Relaxed structures from a DFT study of interstitial O near the interface of SiO2 on Si0.5Ge0.5(001) strained to Si

They can include metastable forms and reference structures, such as a clean host or a free molecule. Learned potentials proposed many of the starting structures, and made any amorphous part.

A periodic cell (Ge44H6O70Si89, charge +1, net moment 1 μB), relaxed in HSE06:
209
Lattice="10.8886 0 0 0 10.8886 0 0.5626 0.159 30.5215" pbc="T T T"
O 2.839 8.179 0.148
O 8.352 2.694 0.263
Si 4.368 4.172 0.602
Si 1.67 7.1 0.572
Si 3.912 9.341 0.615
Si 1.288 1.243 0.673
Si 7.257 1.564 0.745
Si 7.465 7.375 0.736
Si 9.099 9.127 0.707
Si 9.427 3.804 0.833
Si 2.785 5.42 1.866
Ge 0.086 8.247 1.928
Ge 5.595 8.247 1.937
Ge 5.685 2.824 2.027
Si 8.287 5.532 1.975
Si 2.776 10.898 1.986
Si 8.255 10.839 2.102
Ge 0.096 2.646 2.162
Ge 4.181 1.419 3.328
Ge 4.182 6.788 3.294
Si 1.513 4.106 3.38
Si 6.988 4.206 3.426
Ge 9.685 6.815 3.417
Si 1.426 9.574 3.374
Ge 9.596 1.286 3.538
Si 6.855 9.575 3.466
Si 2.791 8.19 4.685
Ge 5.493 0.044 4.837
Si 2.863 2.792 4.785
Si 8.298 2.83 4.808
Ge 0.15 5.417 4.847
Ge 5.548 5.473 4.833
Si 8.279 8.217 4.79
Ge 0.111 10.816 4.926
Si 4.038 9.554 6.108
Ge 1.51 1.406 6.202
Ge 6.925 1.476 6.166
Si 4.176 4.12 6.217
Si 9.632 4.098 6.248
Ge 1.543 6.838 6.212
Ge 6.955 6.866 6.236
Si 9.574 9.5 6.275
Ge 5.425 8.275 7.506
Si 8.252 0.088 7.556
Ge 5.566 2.813 7.649
Si 2.803 10.877 7.613
Ge 11.02 2.76 7.668
Si 2.868 5.448 7.653
Si 8.296 5.441 7.651
Ge 11.009 8.176 7.666
Si 6.709 9.762 8.802
Ge 4.144 1.398 8.986
Si 1.586 4.048 9.043
Si 1.514 9.527 9.04
Ge 9.621 1.345 9.062
Si 6.993 4.097 9.06
Ge 9.768 6.656 9.078
Ge 4.223 6.836 9.053
O 7.552 8.645 9.601
Ge 5.5 0.069 10.437
Si 2.897 2.744 10.466
Si 8.312 2.754 10.488
Ge 0.239 5.299 10.502
Ge 5.637 5.438 10.487
Si 2.858 8.208 10.464
Ge 11.028 10.832 10.484
Si 8.54 7.905 10.636
Si 4.202 9.552 11.847
Ge 1.591 1.322 11.861
Ge 6.936 1.381 11.877
Si 9.698 4.019 11.911
Si 4.259 4.064 11.867
Ge 1.59 6.754 11.874
Si 9.691 9.451 11.902
Ge 7.066 6.688 12.002
Ge 5.626 8.222 13.208
Si 8.241 10.768 13.185
Ge 11.102 2.681 13.294
Si 2.959 5.388 13.283
Ge 11.032 8.079 13.284
Si 2.902 10.849 13.34
Ge 5.593 2.773 13.389
Si 8.39 5.309 13.387
Ge 9.627 1.206 14.519
Ge 4.31 6.831 14.647
Si 1.524 9.412 14.61
Si 1.626 4.047 14.664
Si 6.944 9.511 14.69
Ge 4.202 1.368 14.831
Si 7.046 4.076 14.815
Ge 9.678 6.739 14.8
Si 10.964 10.685 15.884
Si 8.416 2.601 16.011
Si 2.856 8.134 16.017
Ge 11.176 5.354 16.116
Ge 5.857 5.692 16.146
Si 8.288 8.201 16.1
Si 3.05 2.966 16.231
Ge 5.654 10.866 16.194
O 1.094 0.869 16.579
Si 10.117 3.583 17.265
Si 4.268 4.566 17.371
Si 1.873 6.541 17.434
Si 4.023 9.585 17.385
Si 9.471 9.708 17.386
Si 7.359 1.121 17.462
Si 0.836 1.975 17.735
O 2.332 2.616 17.712
Ge 6.98 7.155 17.809
O 3.108 5.591 17.932
O 8.441 10.87 17.937
H 3.098 10.538 18.055
O 5.072 3.921 18.624
H 9.681 3.989 18.611
O 1.148 7.158 18.747
O 10.041 8.901 18.686
O 6.859 1.973 18.754
Si 5.375 8.544 18.922
O 0.357 1.181 19.054
Si 6.367 3.371 19.405
O 7.587 4.447 19.438
O 9.635 6.38 19.503
Si 10.677 7.631 19.473
Si 8.056 5.994 19.684
O 5.968 9.839 19.752
O 4.78 7.523 20.059
Si 10.957 1.229 20.642
O 5.876 3.092 20.898
O 9.368 1.176 21.003
O 11.077 8.135 20.951
O 0.702 2.607 21.157
Si 5.668 10.404 21.247
O 4.675 0.783 21.3
O 7.768 6.308 21.258
O 0.736 10.774 21.264
O 3.284 2.969 21.512
Si 4.735 2.337 21.749
Si 4.586 7.67 21.666
O 1.615 4.969 21.903
Si 10.963 9.439 21.901
O 7.071 10.89 21.852
O 3.061 7.273 22.009
Si 8.625 0.253 22.121
Si 1.808 3.35 22.06
O 4.959 9.198 22.07
O 9.383 9.714 22.142
O 5.549 6.677 22.485
Si 7.039 6.108 22.696
Si 2.344 6.078 22.826
O 7.001 4.553 23.157
O 5.221 2.527 23.281
O 0.803 9.165 23.303
O 8.759 0.967 23.554
O 1.54 2.821 23.558
O 3.489 5.255 23.618
O 1.349 6.691 23.932
O 7.732 6.965 23.879
Si 6.213 3.501 24.112
H 1.978 3.237 24.304
Si 0.679 8.057 24.466
O 10.037 7.745 24.779
Si 8.105 1.214 24.998
O 7.219 2.564 24.954
O 5.343 4.358 25.174
Si 3.93 5.125 25.152
Si 8.597 7.227 25.217
O 7.203 10.812 25.422
O 2.749 4.224 25.81
O 4.055 6.577 25.831
O 1.374 8.604 25.799
O 9.329 1.447 26.024
O 8.727 5.827 26.034
O 7.965 8.378 26.175
O 5.449 8.838 26.194
Si 6.888 9.565 26.411
H 2.812 10.616 26.351
O 0.771 2.692 26.648
Si 4.557 7.676 26.904
Si 2.152 9.443 26.933
Si 10.17 2.246 27.133
Si 2.041 3.573 27.101
O 9.381 3.623 27.493
Si 8.981 5.197 27.498
O 3.274 8.423 27.552
O 3.134 2.635 27.827
O 5.306 4.176 27.922
O 6.902 10.189 27.917
O 5.429 6.858 28.009
O 1.625 4.772 28.09
O 1.104 9.954 28.064
O 10.192 6.044 28.2
O 5.388 1.482 28.265
O 7.619 5.363 28.349
O 10.371 1.2 28.363
Si 4.575 2.852 28.512
Si 6.033 5.472 28.586
Si 6.159 0.252 28.986
Si 0.59 5.541 29.047
Si 11.018 10.77 29.054
O 9.89 9.763 29.66
O 1.418 6.728 29.771
H 7.721 7.29 29.833
O 5.099 10.242 29.824
O 7.246 0.93 29.969
O 4.393 3.17 30.095
O 10.915 4.499 30.136
H 2.426 2.282 30.183
O 5.744 5.413 30.191
O 0.92 0.326 30.392

A periodic cell (Ge88H12O139Si178), relaxed in HSE06:
417
Lattice="10.8886 10.8886 0 -10.8886 10.8886 0 0.5626 0.159 30.5215" pbc="T T T"
O -8.039 8.172 0.148
O 2.853 8.164 0.147
O -2.52 2.675 0.265
O -2.53 13.57 0.27
Si 1.688 7.083 0.591
Si -6.962 9.327 0.635
Si 3.928 9.321 0.63
Si -6.494 15.046 0.628
Si 4.383 15.054 0.621
Si 1.686 17.979 0.594
Si -1.774 9.113 0.725
Si -9.57 12.112 0.707
Si 1.303 12.118 0.691
Si -1.447 3.785 0.848
Si -3.406 7.353 0.757
Si -3.617 12.435 0.768
Si 7.279 12.432 0.764
Si -3.39 18.237 0.778
Si -1.753 20.001 0.751
Si -1.458 14.68 0.851
Si 2.808 5.406 1.876
Ge -5.279 8.23 1.946
Ge 0.099 8.23 1.934
Ge 5.612 8.228 1.945
Si 2.802 16.303 1.878
Si -2.583 5.509 1.991
Si -8.087 10.874 2.021
Si 2.793 10.881 1.993
Ge 5.699 13.69 2.026
Si -2.587 16.389 2.02
Ge 0.124 19.121 1.971
Si -2.613 10.826 2.114
Si 8.279 10.828 2.123
Ge -5.188 13.684 2.051
Ge 0.111 2.627 2.171
Ge 0.107 13.525 2.164
Ge -6.693 6.781 3.317
Ge 4.202 6.772 3.316
Ge 4.19 12.299 3.338
Si 1.539 4.079 3.388
Si -3.889 4.178 3.438
Ge -1.183 6.796 3.43
Si -9.408 9.549 3.436
Si 1.439 9.558 3.382
Ge -6.682 12.28 3.371
Si 1.525 14.982 3.385
Ge -1.188 17.691 3.443
Si -4.012 9.555 3.477
Si 6.868 9.561 3.476
Si -3.89 15.05 3.474
Ge -1.278 12.171 3.554
Ge 9.623 12.159 3.566
Si 2.802 8.176 4.684
Si -2.579 2.803 4.815
Ge 0.174 5.392 4.843
Si -8.025 8.181 4.759
Si -2.591 8.197 4.796
Ge 5.506 10.921 4.834
Si -8.008 13.659 4.804
Si 2.868 13.668 4.788
Ge -5.327 16.339 4.848
Ge 5.555 16.334 4.822
Si -2.601 19.094 4.801
Ge 0.131 10.814 4.913
Ge -5.355 10.901 4.869
Si -2.583 13.664 4.858
Ge 0.167 16.291 4.851
Ge 0.141 21.692 4.94
Si 4.039 9.556 6.104
Si -1.229 4.07 6.245
Ge -3.916 6.821 6.225
Ge 1.569 6.808 6.214
Si -6.734 9.518 6.218
Ge -9.34 12.263 6.235
Ge 1.516 12.287 6.214
Ge 6.93 12.343 6.182
Si -6.694 14.984 6.24
Si 4.178 14.999 6.221
Ge 1.553 17.709 6.227
Si -1.283 9.492 6.266
Ge -3.926 12.28 6.254
Si -1.25 14.983 6.255
Ge -3.929 17.746 6.251
Si -1.301 20.383 6.282
Ge 5.424 8.275 7.492
Si -2.58 5.407 7.619
Ge -5.317 8.214 7.632
Ge 0.141 8.167 7.629
Si -8.039 10.852 7.64
Si 2.81 10.871 7.61
Si 8.264 10.955 7.568
Ge 5.566 13.687 7.637
Ge 0.152 2.741 7.664
Si 2.887 5.432 7.659
Si -2.595 10.866 7.652
Ge 0.132 13.648 7.661
Ge -5.303 13.668 7.658
Si -2.583 16.321 7.653
Si 2.867 16.319 7.653
Ge 0.129 19.057 7.66
Si 6.705 9.749 8.803
Si 1.553 4.078 9.047
Ge -1.237 6.769 9.033
Si 1.509 9.522 9.03
Ge -6.7 12.252 9.023
Ge 4.144 12.285 8.986
Si 1.577 14.932 9.046
Si 6.986 14.98 9.046
Si 1.518 20.405 9.044
Ge 4.226 6.845 9.058
Si -3.937 9.542 9.051
Ge -1.254 12.242 9.074
Ge 9.621 12.238 9.066
Si -3.892 14.979 9.062
Ge -1.121 17.551 9.078
Ge 4.207 17.701 9.068
O 7.481 8.595 9.62
Ge 0.158 5.386 10.45
Si -2.59 8.167 10.401
Ge 5.503 10.96 10.428
Si 2.85 8.213 10.451
Ge 0.147 10.837 10.468
Ge -5.324 10.892 10.452
Si -7.998 13.636 10.453
Si -2.582 13.64 10.489
Si 2.887 13.626 10.454
Si 8.301 13.648 10.473
Ge 0.233 16.192 10.496
Ge -5.245 16.329 10.471
Ge 5.617 16.305 10.467
Si 2.852 19.092 10.466
Ge 0.141 21.719 10.466
Si -2.361 18.789 10.632
Si 4.24 4.085 11.849
Si -1.283 9.481 11.812
Si 4.192 9.565 11.833
Ge -9.322 12.233 11.849
Si -1.222 4.071 11.872
Ge -3.875 6.806 11.875
Ge 1.551 6.775 11.852
Si -6.716 9.573 11.853
Ge 1.588 12.21 11.857
Ge -3.967 12.283 11.894
Ge 6.928 12.276 11.871
Si -1.199 14.917 11.905
Si 4.241 14.949 11.859
Ge 1.577 17.643 11.879
Si -1.212 20.352 11.883
Ge -3.824 17.568 12.005
Ge 0.18 2.72 13.248
Ge 0.075 8.116 13.211
Ge -5.307 8.238 13.199
Ge 5.613 8.226 13.18
Si -2.651 10.794 13.185
Si 8.239 10.781 13.175
Si -2.535 5.408 13.289
Si 2.93 5.405 13.255
Si -8.015 10.878 13.326
Si 2.896 10.858 13.329
Ge 0.205 13.572 13.274
Si 2.95 16.275 13.279
Ge 0.123 18.975 13.27
Ge -5.329 13.683 13.379
Ge 5.573 13.668 13.374
Si -2.501 16.196 13.39
Ge -1.265 12.113 14.525
Ge 9.619 12.127 14.497
Si 1.603 4.058 14.635
Ge 4.28 6.851 14.62
Si 1.477 9.43 14.56
Ge 4.286 17.73 14.644
Si 1.503 20.322 14.591
Si -3.968 9.527 14.665
Si 6.928 9.518 14.663
Si 1.613 14.931 14.655
Si 7.033 15.023 14.736
Ge -1.239 6.775 14.759
Ge -6.716 12.277 14.828
Ge 4.186 12.27 14.829
Si -3.863 14.97 14.803
Ge -1.224 17.64 14.799
Si 0.067 10.699 15.879
Si 0.064 21.603 15.863
Si 2.816 8.156 15.979
Si -2.492 13.503 16.006
Si 8.387 13.534 15.955
Si 2.833 19.045 16.004
Ge 0.262 5.374 16.069
Ge -5.046 5.702 16.128
Ge 5.831 5.709 16.12
Si -2.626 8.224 16.082
Si 8.265 8.219 16.088
Ge 0.279 16.244 16.1
Si 3.017 2.986 16.217
Ge -5.254 10.877 16.176
Ge 5.64 10.867 16.174
Si 3.034 13.863 16.23
O 1.083 0.883 16.583
O 1.099 11.751 16.59
Si -0.8 3.608 17.224
Si 4.242 4.591 17.349
Si -0.782 14.477 17.257
Si 1.843 6.56 17.392
Si -6.878 9.597 17.379
Si 3.997 9.594 17.362
Si -1.442 9.727 17.371
Si 9.449 9.739 17.357
Si -3.554 12.022 17.445
Si 7.335 12.043 17.413
Si 4.253 15.475 17.361
Si 1.854 17.445 17.409
Si 0.806 2.006 17.718
O 2.299 2.654 17.707
Si 0.827 12.871 17.728
O 2.319 13.519 17.72
Ge -3.924 7.167 17.793
Ge 6.95 7.172 17.789
O 3.08 5.618 17.907
O -2.466 10.891 17.933
O 8.435 10.922 17.901
O 3.096 16.506 17.921
H 3.088 10.557 18.04
H -7.797 10.552 18.056
H -1.239 4.019 18.568
O -5.85 14.834 18.611
O 5.044 14.843 18.633
H -1.204 14.88 18.609
O 1.12 7.178 18.711
O -0.879 8.919 18.681
O -4.063 12.877 18.738
O 6.837 12.892 18.713
O 1.122 18.069 18.72
O -0.872 19.825 18.67
Si -5.524 8.549 18.911
Si 5.345 8.55 18.904
O 0.331 1.227 19.051
O 0.348 12.088 19.058
O -3.321 4.462 19.439
Si -0.23 7.647 19.449
Si -4.55 14.278 19.381
Si 6.348 14.276 19.388
O -3.326 15.351 19.417
Si -0.237 18.545 19.441
O -1.27 6.394 19.5
O -1.28 17.294 19.477
Si -2.851 6.011 19.673
O -4.924 9.841 19.748
O 5.94 9.844 19.741
Si -2.858 16.9 19.659
O -6.109 7.531 20.062
O 4.763 7.53 20.055
Si 0.048 1.249 20.636
Si 0.061 12.128 20.642
O 0.189 8.144 20.928
O -5.034 14.003 20.881
O 5.869 13.972 20.883
O 0.17 19.037 20.924
O -1.526 12.074 21.011
O 9.35 12.08 21.007
O 0.684 2.615 21.179
Si -5.224 10.411 21.238
Si 5.653 10.406 21.237
O -10.173 10.786 21.244
O 0.696 13.501 21.171
O -3.126 17.196 21.244
O -3.13 6.318 21.255
O 0.728 10.782 21.262
O -6.215 11.68 21.288
O 4.657 11.67 21.302
O -7.619 13.854 21.519
O 3.279 13.863 21.519
Si -6.301 7.68 21.666
Si 4.583 7.672 21.662
Si -6.159 13.233 21.738
Si 4.731 13.226 21.743
O 7.056 10.896 21.84
O 1.612 4.971 21.919
Si 0.068 9.44 21.885
O -3.824 10.897 21.852
O 1.613 15.864 21.906
Si 0.059 20.336 21.878
O 3.061 7.272 22.02
O 3.063 18.167 22.013
Si 1.799 3.352 22.074
O -5.935 9.209 22.069
O 4.955 9.199 22.069
O -1.513 9.711 22.125
O 9.369 9.721 22.128
Si -2.268 11.14 22.119
Si 8.609 11.147 22.116
Si 1.804 14.246 22.067
O -5.339 6.693 22.496
O 5.551 6.681 22.481
Si -3.85 6.114 22.695
Si -3.847 16.998 22.686
Si 2.346 6.079 22.839
Si 2.344 16.973 22.829
O -3.895 4.557 23.154
O -3.888 15.443 23.152
O 0.795 9.161 23.288
O -5.663 13.417 23.268
O 5.226 13.413 23.273
O 0.794 20.058 23.278
O 1.538 2.825 23.573
O 3.489 5.256 23.631
O -2.126 11.836 23.56
O 8.745 11.848 23.556
O 1.537 13.724 23.567
O 3.482 16.146 23.625
O 1.35 6.697 23.942
O -3.144 6.959 23.881
O 1.345 17.591 23.928
O -3.143 17.85 23.868
Si -4.671 14.386 24.105
Si 6.212 14.388 24.109
H 1.981 3.238 24.318
H 1.972 14.143 24.314
Si 0.681 8.068 24.465
Si 0.68 18.963 24.454
O -0.848 7.757 24.789
O -0.849 18.653 24.78
O -3.666 13.445 24.941
Si -2.779 12.096 25.004
Si 8.102 12.1 25.005
O 7.219 13.453 24.952
Si 3.935 5.115 25.164
Si -2.285 7.224 25.224
O -5.542 15.236 25.172
O 5.336 15.238 25.171
Si 3.928 16.012 25.158
Si -2.285 18.118 25.212
O -3.68 10.808 25.437
O 7.198 10.812 25.432
O 2.755 4.208 25.817
O 4.065 6.565 25.845
O 1.387 8.63 25.784
O 2.744 15.119 25.82
O 4.066 17.466 25.829
O 1.391 19.522 25.771
O -2.142 5.824 26.038
O -1.551 12.34 26.023
O 9.333 12.336 26.023
O -2.142 16.718 26.027
O -2.925 8.372 26.18
O 7.961 8.375 26.168
O -5.438 8.837 26.21
O 5.448 8.83 26.213
Si -3.997 9.562 26.429
Si 6.888 9.562 26.423
H -8.053 10.618 26.38
H 2.838 10.615 26.377
O 0.783 2.673 26.665
O 0.78 13.576 26.663
Si -6.328 7.669 26.914
Si 4.559 7.665 26.924
Si -8.731 9.443 26.938
Si 2.159 9.444 26.942
Si -0.712 2.232 27.145
Si 2.052 3.56 27.117
Si -0.713 13.131 27.142
Si 2.051 14.458 27.119
O -1.498 3.615 27.492
Si -1.892 5.191 27.505
O -1.502 14.511 27.487
Si -1.891 16.089 27.497
O -7.622 8.406 27.55
O 3.266 8.407 27.556
O -7.736 13.519 27.839
O 3.154 13.516 27.822
O -3.977 10.182 27.931
O 6.913 10.184 27.924
O -5.563 15.057 27.927
O 5.323 15.054 27.924
O -5.456 6.846 28.013
O 5.43 6.848 28.028
O 1.633 4.763 28.093
O 1.101 9.953 28.06
O 1.639 15.648 28.116
O 1.096 20.83 28.055
O -0.68 6.034 28.204
O -0.672 16.93 28.186
O -3.26 5.361 28.342
O -5.487 12.361 28.27
O 5.401 12.363 28.285
O -3.257 16.262 28.336
O -0.52 12.079 28.365
O 10.367 12.066 28.366
Si -6.293 13.734 28.526
Si 4.589 13.734 28.525
Si -4.84 16.352 28.602
Si 6.044 16.352 28.596
Si -4.721 11.133 29.008
Si 6.172 11.129 29.007
Si 0.602 5.529 29.064
Si 0.131 10.764 29.067
Si 11.03 10.758 29.072
Si 0.598 16.427 29.066
O 9.92 9.748 29.695
O -0.989 9.752 29.67
O 1.437 6.71 29.782
O -5.785 10.235 29.835
O 5.111 10.223 29.829
O 1.426 17.611 29.788
H -3.148 7.269 29.854
H -3.118 18.151 29.871
O -3.634 11.813 29.981
O 7.265 11.8 29.981
O 0.032 4.479 30.136
O -6.466 14.053 30.104
O 4.396 14.065 30.099
O 0.005 15.388 30.136
H 2.483 2.266 30.235
O 5.778 5.393 30.205
H 2.444 13.154 30.198
O 5.761 16.291 30.197
O -9.925 11.215 30.38
O 0.933 11.213 30.391
